{"formula": "AlSc4YN6", "sg": "No. 12", "xc": "r2SCAN", "lattice parameter a [Å]": 10.04, "lattice constant b [Å]": 4.553, "unit-cell parameter c [Å]": 6.381}
{"formula": "CoFeSb4", "sg": "No. 10", "case": "Co_Fe^{0} center, periodic cell with 24 atoms", "xc": "PBEsol", "density of states within about 0.4 eV of the Fermi energy [states/eV per atom]": 0.459, "DOS spin polarization near EF [%]": -9.84, "total spin moment ms of the cell [μB]": 1.81, "largest on-site spin moment [μB]": 0.740}
{"formula": "(001)-oriented ordered Sn0.5Ge0.5O2 surface", "sg": "No. 12", "case": "film thickness 22.3 Å", "xc": "r²SCAN+D3(BJ)", "E_vac − E_VBM [eV]": 8.63}
{"formula": "(110)-oriented MnAgBr3 surface", "sg": "No. 12", "case": "film thickness 11.5 Å", "xc": "r²SCAN+rVV10", "remark": "doubtful: the result may have an error that comes from the set-up or the analysis", "largest on-site spin moment [μB]": 4.621}
{"formula": "SnPt2S6", "sg": "C2/m", "xc": "MGGAC", "reciprocal of the direction-averaged inverse hole effective mass [mₑ]": 1.192}
{"formula": "PdCsBr3", "sg": "No. 12", "xc": "r2SCAN", "calculated smallest valence-to-conduction band gap at the same k-point [eV]": 1.484}
{"formula": "(10-10)-oriented Ni3Sc2Si surface", "sg": "No. 194", "case": "film thickness 12.8 Å", "xc": "HSE12", "electron work function [eV]": 3.61}
{"formula": "InAgMg14", "sg": "No. 123", "case": "V_Mg^{0} center (site 2 of 5), periodic cell with 32 atoms", "xc": "PBEsol", "density of states within about 0.4 eV of the Fermi energy [states/eV per atom]": 0.440}
{"formula": "RuPt2Al4", "sg": "R-3m", "xc": "r²SCAN+rVV10", "remark": "doubtful: it includes the strain energy of another functional's geometry", "ΔEf [eV per atom]": -1.02}
{"formula": "Au3SnTa12", "sg": "No. 202", "xc": "PBEsol", "ΔEf [eV per atom]": -0.07}
{"formula": "Pb3SnS4", "sg": "R-3m", "case": "(10-10) surface, 6.0 Å film", "xc": "LDA", "remark": "doubtful: the gap is so narrow that the bands may be crossed or inverted", "calculated VBM–CBM gap [eV]": 0.12}
{"formula": "Pb7S5SeTe", "sg": "No. 44", "case": "V_S^{0} center (site 3 of 5), relative to the pure elements, supercell of 28 atoms", "xc": "LDA", "remark": "doubtful: it includes the strain energy of another functional's geometry", "formation energy [eV]": 2.61}
{"formula": "NiAs-type magnesium telluride", "case": "Y_Mg center, 1 in every 18 substituted", "xc": "r2SCAN", "remark": "doubtful", "total spin moment ms of the cell [μB]": 0.499, "largest on-site spin moment [μB]": 0.174}
{"formula": "TiSi5C6", "sg": "No. 146", "case": "V_Si^{0} center (site 1 of 3), periodic cell with 48 atoms", "xc": "r2SCAN", "mean outward NN displacement Δr around the defect [Å]": 0.222, "max. displacement of host atoms [Å]": 0.265}
{"formula": "Pt5W", "sg": "No. 65", "case": "V_Pt^{0} center (site 1 of 3), periodic cell with 36 atoms", "xc": "r²SCAN+SOC", "density of states within about 0.4 eV of the Fermi energy [states/eV per atom]": 0.762}
{"formula": "RhTa2C", "sg": "No. 166", "case": "V_Ta^{0} center, periodic cell with 28 atoms", "xc": "MS-B86bl", "density of states within about 0.4 eV of the Fermi energy [states/eV per atom]": 0.558}
{"formula": "ordered Ba0.5Sr0.5FeO3", "sg": "No. 123", "case": "V_Sr^{0} center, periodic cell with 40 atoms", "xc": "r2SCAN", "density of states within about 0.4 eV of the Fermi energy [states/eV per atom]": 0.260, "DOS spin polarization near EF [%]": -14.75, "largest on-site spin moment [μB]": 3.286}
{"formula": "ordered Ga1.5Al0.5NP", "sg": "No. 38", "case": "Ge_Ga center (site 1 of 2), 1 in every 18 substituted", "xc": "LDA", "remark": "doubtful: it includes the strain energy of another functional's geometry", "substitution energy [eV]": 0.78}
{"formula": "(010)-oriented LaO2 surface", "sg": "No. 38", "case": "film thickness 7.4 Å", "xc": "PBEsol", "conduction band minimum below the vacuum level [eV]": 2.20}
{"formula": "(11-20)-oriented AlCu2 surface", "sg": "No. 164", "case": "film thickness 8.2 Å", "xc": "MS-B86bl", "remark": "doubtful", "density of states within about 0.2 eV of the Fermi energy [states/eV per atom]": 0.386}
{"formula": "ordered Mg0.2Hg0.4Zn0.4Se", "sg": "No. 119", "case": "Be_Mg center, 1 in every 5 substituted", "xc": "PBEsol", "substitution energy [eV]": 0.91}
{"formula": "(001)-oriented trirutile-type nickel tantalate surface", "case": "film thickness 18.0 Å", "xc": "EV93", "E_vac − E_VBM [eV]": 6.13}
{"formula": "(100)-oriented GaNi2La2 surface", "sg": "No. 127", "case": "film thickness 10.8 Å", "xc": "LDA", "electron work function [eV]": 2.80}
{"formula": "(001)-oriented manganese(II) carbonate surface", "sg": "No. 13", "case": "film thickness 11.6 Å", "xc": "r2SCAN", "remark": "not the ground state", "γ_surf [J/m²]": 0.50}
{"formula": "Ni2La2O5", "sg": "No. 15", "xc": "HSE06", "lattice parameter a [Å]": 7.810, "lattice constant b [Å]": 7.849, "unit-cell parameter c [Å]": 7.506, "theoretical density [g cm⁻³]": 6.889, "average nearest-neighbor distance [Å]": 1.992, "lattice angle β of the conventional cell [degrees]": 95.33}
{"formula": "InZr3N", "sg": "No. 63", "case": "V_In^{0} center, periodic cell with 30 atoms", "xc": "LAK", "density of states within about 0.4 eV of the Fermi energy [states/eV per atom]": 0.556}
{"formula": "(101)-oriented Fe4Mn3 surface", "sg": "No. 139", "case": "film thickness 8.2 Å", "xc": "r2SCAN", "remark": "doubtful: the cells may differ in a second way, such as a distortion that only some of them made, so their differences needn't come from the stated change", "largest on-site spin moment [μB]": 4.079}
{"formula": "(001)-oriented ordered Ge0.4Si0.6 surface", "sg": "No. 15", "case": "H-terminated 15.5 Å slab", "xc": "mTASK", "conduction band minimum below the vacuum level [eV]": 3.00}
{"formula": "(110)-oriented SnHgCu2S4 surface", "sg": "No. 31", "case": "film thickness 10.1 Å", "xc": "optB88-vdW", "E_vac − E_VBM [eV]": 5.17}
{"formula": "(010)-oriented barium zincate surface", "sg": "No. 33", "case": "film thickness 11.0 Å", "xc": "HSE12", "conduction band minimum below the vacuum level [eV]": 1.01}
{"formula": "In3GaSe3S", "case": "Pb substituting for Ga in a sheet, 1 in 4", "xc": "HSE06", "remark": "doubtful: it includes the strain energy of another functional's geometry", "substitution energy [eV]": 1.59}
{"formula": "ZnPtSr2", "sg": "No. 11", "xc": "r2SCAN", "ΔEf [eV per atom]": -0.64}